First-principles data

With ωB97M-V//PBE0-D3(BJ), we obtain for the gas-phase reaction SbMe2(SH) → SbMe2 + SH (remark: not checked against measurements) a bond dissociation enthalpy at 298 K of 269.1 kJ/mol, a Gibbs energy of reaction at 298 K and 1 bar of 226 kJ/mol, a Gibbs energy of reaction at 500 K and 1 bar of 196 kJ/mol and a Gibbs energy of reaction at 700 K and 1 bar of 167 kJ/mol. With PBEsol + Boltzmann transport with a constant mean free path, we obtain for rutile niobium dioxide (r2SCAN structure) (remark: the same calculation in r2SCAN missed its lab check; the lattice has imaginary phonons at 295 K in one or more functionals; so anisotropic that a polycrystal's value can lie far from the mean) an ordinary weak-field Hall coefficient at 295 K (negative if electron-like) (field along a) of -1.67 ×10⁻¹⁰ m³/C, an ordinary weak-field Hall coefficient at 295 K (negative if electron-like) (field along c) of 0.382 ×10⁻¹⁰ m³/C and an ordinary weak-field Hall coefficient at 295 K (negative if electron-like) (averaged over directions) of -0.988 ×10⁻¹⁰ m³/C. With PBEsol ΔSCF on r²SCAN+rVV10 geometries, we obtain for a surface O atom (bonded to H and Si, and to Ga of the adsorbate; donating an H bond to O; 0.2 Å below the adsorbate-free surface's top heavy atom) beside intact adsorbed GaMe3 on α-quartz SiO2(0001) with 9.7 geminal silanols per nm² (coverage 0.70 per nm²) (remark: its lab check passed, but had no case like this) a core-level O 1s binding energy (from the vacuum level of the adsorbate-free surface, calibrated to one measured line) of 538.25 eV and a core-level O 1s binding-energy shift (relative to the substrate's own line) of 0.27 eV. Calculations on free-standing monolayer h-BN with one H-functionalized pore (six-atom ring vacancy, one H at each of the 6 rim sites) and a single H₂S molecule on the sheet with transition-state theory on rev-vdW-DF2 on r²SCAN+rVV10 geometries (remark: not checked against measurements; rough, by a factor of ten or more; no tunnelling) yield a log10 of the rate of crossing the barrier through the sheet in s⁻¹ (per opening, from the gas at 1 bar, 25 °C) of -29.2 and a log10 of the rate of crossing the barrier through the sheet in s⁻¹ (per opening, from the gas at 1 bar, 400 °C) of -10.5. With DFT-r2SCAN, we obtain for an O atom (bonded to 3 In and 1 Zn; 2.63 Å from the defect) at interstitial H (charge +1; as a hydroxyl; nearest metals Zn at 2.5 Å, In at 2.5 Å, In at 2.7 Å, In at 2.7 Å and In at 2.8 Å) in amorphous In-Zn-O with In:Zn = 1:2 (remark: such values missed their lab check; a learned potential made the glass; the sign means little, as η is near 1) a quadrupole coupling C_Q of ¹⁷O of -2.30 MHz and a field-gradient asymmetry η of 0.91. Calculations on Pca2₁ ZrO₂ with 3.12% Mg on cation sites, compensated by vacancies on 1.56% of O sites ((111) film at -3% biaxial strain, one quasi-random Zr31MgO63 cell, uniform polarization reversal with oxygen crossing the cation planes, through Pbcm) with HSE06 on r²SCAN+rVV10 geometries yield a computed band gap (at the transition state) of 4.98 eV. Calculations on the reaction Mo(PhEt)2* → Mo(cyclo[C(CHCH3)CHCHCHCHCH])(PhEt)* + H* on Mo(110) precovered with 9.1 NH per nm² (1.75 nm² cell, PhEt: ethylbenzene) with RPBE//rev-vdW-DF2 (remark: the program warned about an electronic state; the layer rearranges into a higher form than its reference, and a lower one may exist; the reactant is unbound in this method, so this means little) yield an activation barrier from the adsorbed reactant of 2.23 eV. Calculations on one In adatom on free-standing monolayer 1H-MoS₂ with a 21.8° pentagon-heptagon tilt boundary containing Mo-Mo bonds (where it lands, in a periodic sheet of 120 atoms) with HSE06+rVV10 on r²SCAN+rVV10 geometries (remark: the cell has a second, opposite boundary) yield a highest filled level relative to the vacuum (on the atom's side) of -5.69 eV and a lowest empty level relative to the vacuum (on the atom's side) of -5.25 eV.